DFT results

compound	system	method	remark	result
adsorbate-free W(110) surface	ordered monolayer of the carboxylic acid C12H25NO2 (R-COOH → RCOO* + ½ H2, R = 11-aminoundecyl), packing density 4.04 molecules/nm², 2 per supercell	rev-vdW-DF2	not checked against measurements; a carboxylate has bent over, and binds through its carbon too	energy of reaction per attached molecule starting from the unfunctionalised substrate and the gas (negative if downhill) -3.10 eV; monolayer formation energy per unit area from the uncoated surface and the gas (negative if favourable) -12.5 eV/nm²
clean rutile TiO2(110)	ordered monolayer of the phosphonic acid C11H25O4P (R-PO(OH)2 → RPO3H* + H*, R = 11-hydroxyundecyl, H* on a surface anion), packing density 5.23 molecules/nm², 2 per supercell	r²SCAN+rVV10 on rev-vdW-DF2 geometries	not checked against measurements; sensitive to the slab's thickness; not every molecule is bonded to the surface; protons moved, so the layer isn't quite the equation's product	energy of reaction per attached molecule starting from the unfunctionalised substrate and the gas (negative if downhill) -3.01 eV